Calculated properties

amorphous InGaZnO_x (In/Ga/Zn molar ratio 1/1/2), O atom (bonded to 2 Ga and 1 Zn; 3.49 Å from the defect) at interstitial H (charge +1; as a hydroxyl; nearest metals Ga at 2.5 Å, Zn at 2.6 Å, Ga at 2.7 Å, In at 2.7 Å and In at 2.8 Å)
functional: LAK on r2SCAN geometries
remark: such values missed their lab check; a learned potential made the glass; includes a lasting rearrangement of the glass
¹⁷O C_Q: 5.02 MHz

amorphous In-Zn oxide (In:Zn = 5:1), O atom (neighbours In at 2.03 Å (which has 5 O), In at 2.07 Å (5 O), In at 2.13 Å (5 O); 3.86 Å from the defect) at an O vacancy with one H 2.3 Å away (charge -1; as H on metal; the missing O was bonded to 1 In and 2 Zn; the metals nearest to the vacant site are Zn at 1.5 Å, Zn at 1.6 Å, In at 1.8 Å, In at 3.0 Å and In at 3.7 Å)
functional: LAK on r2SCAN geometries
remark: such values missed their lab check; a learned potential made the glass; it may ionize in a larger cell; metals trap two of the electrons, and in HSE06 such forms are almost never as stable as charge +1
¹⁷O C_Q: 4.99 MHz
η_Q: 0.15

amorphous In-Ga-Zn oxide (In:Ga:Zn = 1:4:1), O atom (bonded to 3 Ga at 1.85 to 2.09 Å) (the lower in coupling of 2 such), defect-free, quenched sample 8
functional: HSE06 on r2SCAN geometries
remark: such values missed their lab check; a learned potential made the glass
¹⁷O C_Q: 4.01 MHz

amorphous InGaZnO_x (In/Ga/Zn molar ratio 1/2/1), O atom (bonded to 1 In and 3 Ga at 1.93 to 2.26 Å), quenched, defect-free, sample ID 6
functional: DFT (r2SCAN)
remark: such values missed their lab check; a learned potential made the glass
¹⁷O C_Q: 2.15 MHz
η_Q: 0.76

amorphous gallium-zinc oxide (1:2 Ga:Zn), O atom (bonded to 1 Ga and 2 Zn; 2.97 Å from the defect) at interstitial H (charge -1; as a hydroxyl; nearest metals Ga at 2.4 Å, Zn at 2.4 Å, Zn at 2.5 Å, Zn at 2.6 Å and Zn at 2.7 Å)
functional: DFT (r2SCAN)
remark: such values missed their lab check; a learned potential made the glass; metals trap two of the electrons, and in HSE06 such forms are almost never as stable as charge +1
¹⁷O C_Q: 2.65 MHz
η_Q: 0.77

amorphous indium-gallium oxide (1:5 In:Ga), O atom (bonded to 2 In and 1 Ga; 3.56 Å from the defect) at an O vacancy holding one H (charge +1; as H on metal; the missing O was bonded to 1 In and 2 Ga; nearest metals Ga at 1.6 Å, Ga at 2.0 Å, In at 2.5 Å, Ga at 3.3 Å and Ga at 3.6 Å)
functional: DFT (r2SCAN)
remark: such values missed their lab check; a learned potential made the glass
¹⁷O C_Q: 6.22 MHz
η_Q: 0.29

amorphous gallium-zinc oxide (5:1 Ga:Zn), O atom (bonded to 2 Ga and 1 Zn; 2.78 Å from the defect) at an O vacancy with one H 2.2 Å away (charge -1; as H on metal; the missing O was bonded to 2 Ga and 1 Zn; the metals nearest to the vacant site are Ga at 1.4 Å, Ga at 1.6 Å, Zn at 2.4 Å, Ga at 2.7 Å and Zn at 3.1 Å)
functional: LAK on r2SCAN geometries
remark: such values missed their lab check; a learned potential made the glass; metals trap two of the electrons
¹⁷O C_Q: 5.50 MHz

amorphous InGaZnO_x (In/Ga/Zn molar ratio 2/1/2), O atom (bonded to 2 In and 1 Zn; 3.01 Å from the defect) at interstitial H (charge -1; as H on metal; nearest metals Zn at 1.6 Å, In at 2.1 Å, In at 2.6 Å, In at 3.0 Å and In at 3.4 Å)
functional: LAK on r2SCAN geometries
remark: such values missed their lab check; a learned potential made the glass; usually not the lowest form at this charge
¹⁷O C_Q: 3.84 MHz

Ga₂O₃ (amorphous), O atom (bonded to 3 Ga; 3.39 Å from the defect) at interstitial H (charge -1; as a hydroxyl; nearest metals Ga at 2.4 Å, Ga at 2.5 Å, Ga at 2.7 Å, Ga at 2.7 Å and Ga at 2.8 Å)
functional: DFT (r2SCAN)
remark: such values missed their lab check; a learned potential made the glass; metals trap two of the electrons
¹⁷O C_Q: 3.98 MHz
η_Q: 0.08

amorphous gallium-zinc oxide (1:1 Ga:Zn), O atom (bonded to 2 Ga and 1 Zn; 3.70 Å from the defect) at an O vacancy holding two H (charge 0; as two H on metals; the missing O was bonded to 2 Ga and 1 Zn; nearest metals Ga at 1.7 Å, Ga at 2.0 Å, Zn at 2.4 Å, Zn at 3.0 Å and Zn at 3.3 Å)
functional: LAK on r2SCAN geometries
remark: such values missed their lab check; a learned potential made the glass
¹⁷O C_Q: 4.35 MHz

amorphous InGaZnO_x (In/Ga/Zn molar ratio 1/3/2), O atom (bonded to 3 Ga and 1 Zn; to 2 Ga and 1 Zn without the defect; 3.31 Å from the defect) at an O vacancy (charge 0; the missing O was bonded to 1 In and 2 Ga; nearest metals Ga at 1.8 Å, In at 1.8 Å, Ga at 2.8 Å, Ga at 3.3 Å and Zn at 3.3 Å)
functional: HSE06 on r2SCAN geometries
remark: such values missed their lab check; a learned potential made the glass
¹⁷O C_Q: -3.64 MHz

amorphous indium-zinc oxide (1:3 In:Zn), O atom (of a hydroxyl; neighbours Zn at 2.01 Å (which has 4 O), Zn at 2.01 Å (5 O), Zn at 2.04 Å (4 O); H at 0.971 Å; 0.97 Å from the defect) at interstitial H (charge +1; as a hydroxyl; nearest metals Zn at 2.2 Å, Zn at 2.3 Å, Zn at 2.5 Å, Zn at 2.7 Å and Zn at 2.7 Å)
functional: HSE06 on r2SCAN geometries
remark: such values missed their lab check; a learned potential made the glass
¹⁷O C_Q: -5.99 MHz
η_Q: 0.43

amorphous InGaZnO_x (In/Ga/Zn molar ratio 3/2/1), O atom (bonded to 3 In; 2.94 Å from the defect) at an O vacancy (charge +2; the missing O was bonded to 4 In; nearest metals In at 2.4 Å, In at 2.4 Å, In at 2.6 Å, In at 2.7 Å and Ga at 3.3 Å)
functional: DFT (r2SCAN)
remark: such values missed their lab check; a learned potential made the glass; includes a lasting rearrangement of the glass
¹⁷O C_Q: 5.51 MHz
η_Q: 0.13

amorphous InGaZnO_x (In/Ga/Zn molar ratio 10/1/1), O atom (bonded to 2 In and 1 Ga; 3.18 Å from the defect) at an O vacancy (charge 0; the missing O was bonded to 2 In, 1 Ga and 1 Zn; nearest metals In at 1.4 Å, Ga at 1.7 Å, In at 2.5 Å, Zn at 2.6 Å and In at 3.5 Å)
functional: DFT (r2SCAN)
remark: such values missed their lab check; a learned potential made the glass
¹⁷O C_Q: 5.13 MHz
η_Q: 0.41

amorphous indium-zinc oxide (1:1 In:Zn), O atom (neighbours Zn at 1.95 Å (which has 4 O), In at 2.07 Å (5 O), In at 2.14 Å (6 O), In at 2.25 Å (5 O); 2.55 Å from the defect) at an O vacancy (charge 0; the missing O was bonded to 3 In and 1 Zn; nearest metals Zn at 1.6 Å, In at 2.0 Å, In at 2.0 Å, In at 2.9 Å and In at 3.1 Å)
functional: HSE06 on r2SCAN geometries
remark: such values missed their lab check; a learned potential made the glass; the sign means little, as η is near 1
¹⁷O C_Q: -1.78 MHz
η_Q: 0.93

amorphous indium-gallium oxide (2:1 In:Ga), O atom (bonded to 3 In and 1 Ga; 3.87 Å from the defect) at interstitial H (charge +1; as a hydroxyl; nearest metals In at 2.6 Å, In at 2.8 Å, In at 2.8 Å, Ga at 3.3 Å and In at 3.6 Å)
functional: DFT (r2SCAN)
remark: such values missed their lab check; a learned potential made the glass; the sign means little, as η is near 1
¹⁷O C_Q: -3.33 MHz
η_Q: 0.91

amorphous In2O3, O atom (bonded to 4 In at 2.12 to 2.24 Å), defect-free, quenched sample 6
functional: DFT (r2SCAN)
remark: such values missed their lab check; a learned potential made the glass; the sign means little, as η is near 1
¹⁷O C_Q: 2.36 MHz
η_Q: 0.93

amorphous In-Ga-Zn oxide (In:Ga:Zn = 5:1:6), O atom (bonded to 1 In and 3 Zn; 2.69 Å from the defect) at interstitial H (charge -1; as H on metal; nearest metals In at 1.9 Å, In at 2.1 Å, Zn at 2.7 Å, Zn at 2.9 Å and In at 3.1 Å)
functional: LAK on r2SCAN geometries
remark: such values missed their lab check; a learned potential made the glass; usually not the lowest form at this charge
¹⁷O C_Q: 1.66 MHz

amorphous In-Ga oxide (In:Ga = 3:1), O atom (bonded to 3 In and 1 Ga at 1.97 to 2.34 Å), defect-free, quenched sample 8
functional: HSE06 on r2SCAN geometries
remark: such values missed their lab check; a learned potential made the glass; the sign means little, as η is near 1
¹⁷O C_Q: -2.13 MHz

amorphous InGaZnO_x (In/Ga/Zn molar ratio 3/1/1), O atom (of a hydroxyl; neighbours Zn at 1.96 Å (which has 4 O), Zn at 2.06 Å (4 O), In at 2.22 Å (6 O); H at 0.984 Å; 0.98 Å from the defect) at interstitial H (charge +1; as a hydroxyl; nearest metals Zn at 2.4 Å, Zn at 2.4 Å, In at 2.7 Å, In at 2.9 Å and Ga at 3.0 Å)
functional: DFT (r2SCAN)
remark: such values missed their lab check; a learned potential made the glass
¹⁷O C_Q: -4.86 MHz
η_Q: 0.38

amorphous InGaZnO_x (In/Ga/Zn molar ratio 5/1/3), O atom (bonded to 3 In; 3.78 Å from the defect) at interstitial H (charge +1; as a hydroxyl; nearest metals Zn at 2.4 Å, Ga at 2.4 Å, In at 2.4 Å, In at 2.5 Å and Zn at 2.6 Å)
functional: LAK on r2SCAN geometries
remark: such values missed their lab check; a learned potential made the glass
¹⁷O C_Q: 4.16 MHz

amorphous gallium-zinc oxide (1:5 Ga:Zn), O atom (bonded to 4 Zn at 1.90 to 1.98 Å), quenched, defect-free, sample ID 4
functional: DFT (r2SCAN)
remark: such values missed their lab check; a learned potential made the glass
¹⁷O C_Q: -1.72 MHz
η_Q: 0.39

amorphous InGaZnO_x (In/Ga/Zn molar ratio 1/1/4), O atom (bonded to 1 In, 1 Ga and 2 Zn; 3.71 Å from the defect) at an O vacancy with one H 3.0 Å away (charge -1; as H on metal; the missing O was bonded to 1 In and 2 Zn; the metals nearest to the vacant site are In at 1.5 Å, Zn at 1.7 Å, Zn at 2.6 Å, Ga at 3.1 Å and Zn at 3.1 Å)
functional: HSE06 on r2SCAN geometries
remark: such values missed their lab check; a learned potential made the glass; metals trap two of the electrons, and in HSE06 such forms are almost never as stable as charge +1; the sign means little, as η is near 1
¹⁷O C_Q: -2.99 MHz

amorphous InGaZnO_x (In/Ga/Zn molar ratio 2/1/3), O atom (bonded to 2 In and 1 Ga; to 2 In, 1 Ga and 1 Zn without the defect; 2.84 Å from the defect) at an O vacancy (charge +2; the missing O was bonded to 2 In and 2 Zn; nearest metals In at 2.4 Å, In at 2.4 Å, Zn at 2.6 Å, Zn at 3.4 Å and Zn at 3.5 Å)
functional: HSE06 on r2SCAN geometries
remark: such values missed their lab check; a learned potential made the glass
¹⁷O C_Q: 4.45 MHz

InGaZnO₄ (amorphous), O atom (bonded to 2 In and 2 Ga; 3.56 Å from the defect) at an O vacancy holding one H (charge -1; as H on metal; the missing O was bonded to 3 In and 1 Zn; nearest metals In at 2.1 Å, In at 2.1 Å, In at 2.4 Å, Zn at 2.4 Å and Zn at 3.0 Å)
functional: DFT (r2SCAN)
remark: such values missed their lab check; a learned potential made the glass; it may ionize in a larger cell; metals trap two of the electrons, and in HSE06 such forms are almost never as stable as charge +1
¹⁷O C_Q: 1.77 MHz
η_Q: 0.63

amorphous In-Ga oxide (In:Ga = 1:2), O atom (bonded to 1 In and 2 Ga; 3.31 Å from the defect) at an O vacancy (charge +2; the missing O was bonded to 1 In and 2 Ga; nearest metals In at 2.1 Å, Ga at 2.2 Å, Ga at 2.4 Å, Ga at 3.0 Å and Ga at 3.7 Å)
functional: LAK on r2SCAN geometries
remark: such values missed their lab check; a learned potential made the glass; includes a lasting rearrangement of the glass
¹⁷O C_Q: 4.31 MHz

amorphous InGaZnO_x (In/Ga/Zn molar ratio 2/3/1), O atom (bonded to 2 Ga and 1 Zn; 3.31 Å from the defect) at an O vacancy (charge +2; the missing O was bonded to 2 Ga and 1 Zn; nearest metals Zn at 2.2 Å, In at 2.5 Å, Ga at 2.7 Å, Ga at 3.0 Å and Zn at 3.2 Å)
functional: LAK on r2SCAN geometries
remark: such values missed their lab check; a learned potential made the glass
¹⁷O C_Q: 5.36 MHz

amorphous InGaZnO_x (In/Ga/Zn molar ratio 1/3/6), O atom (bonded to 1 In, 1 Ga and 2 Zn; 3.33 Å from the defect) at an O vacancy (charge 0; the missing O was bonded to 1 Ga and 3 Zn; nearest metals Ga at 1.4 Å, Zn at 1.7 Å, Zn at 1.8 Å, Zn at 2.5 Å and Zn at 3.5 Å)
functional: DFT (r2SCAN)
remark: such values missed their lab check; a learned potential made the glass
¹⁷O C_Q: -2.68 MHz
η_Q: 0.40

amorphous InGaZnO_x (In/Ga/Zn molar ratio 2/1/1), O atom (bonded to 2 In, 1 Ga and 1 Zn at 1.91 to 2.21 Å), quenched, defect-free, sample ID 8
functional: DFT (r2SCAN)
remark: such values missed their lab check; a learned potential made the glass; the sign means little, as η is near 1
¹⁷O C_Q: -2.92 MHz
η_Q: 0.97

amorphous indium-zinc oxide (1:2 In:Zn), O atom (bonded to 4 Zn; to 5 Zn without the defect; 3.21 Å from the defect) at interstitial H (charge -1; as a hydroxyl; nearest metals Zn at 2.2 Å, Zn at 2.2 Å, Zn at 2.6 Å, In at 2.7 Å and In at 2.9 Å)
functional: LAK on r2SCAN geometries
remark: such values missed their lab check; a learned potential made the glass; it may ionize in a larger cell; metals trap two of the electrons, and in HSE06 such forms are almost never as stable as charge +1
¹⁷O C_Q: 2.33 MHz

amorphous indium-zinc oxide (2:1 In:Zn), O atom (neighbours Zn at 2.06 Å (which has 4 O), In at 2.14 Å (3 O), In at 2.18 Å (6 O), In at 2.22 Å (6 O); 2.82 Å from the defect) at an O vacancy holding one H (charge -1; as H on metal; the missing O was bonded to 3 In; nearest metals In at 1.8 Å, In at 2.1 Å, In at 2.7 Å, In at 3.5 Å and In at 3.6 Å)
functional: HSE06 on r2SCAN geometries
remark: such values missed their lab check; a learned potential made the glass; it may ionize in a larger cell; metals trap two of the electrons, and in HSE06 such forms are almost never as stable as charge +1; the sign means little, as η is near 1
¹⁷O C_Q: 1.26 MHz
η_Q: 0.93

amorphous gallium-zinc oxide (2:1 Ga:Zn), O atom (neighbours Ga at 1.83 Å (which has 4 O), Zn at 1.89 Å (4 O), Zn at 1.90 Å (4 O); 2.83 Å from the defect) at an O vacancy holding one H (charge +1; as H on metal; the missing O was bonded to 2 Ga and 1 Zn; nearest metals Ga at 1.7 Å, Zn at 3.0 Å, Ga at 3.0 Å, Ga at 3.2 Å and Ga at 3.5 Å)
functional: LAK on r2SCAN geometries
remark: such values missed their lab check; a learned potential made the glass; includes a lasting rearrangement of the glass
¹⁷O C_Q: 3.16 MHz
η_Q: 0.88